We ran PBEsol on HSE06 geometries on Na_In in bixbyite indium oxide (charge -1, spin 1/2, on the In site with 6 O at a mean 2.18 Å, about C1 symmetry, nucleus: In with 6 O at 2.08 to 2.40 Å, 2.4 Å from the atom with the most spin) (remark: this charge is never the stable one; the isotropic part lacks core polarization) and found that its isotropic ¹¹⁵In hyperfine coupling a is -145 MHz and its axial ¹¹⁵In hyperfine coupling b (A∥ = a + 2b) is 2.06 MHz.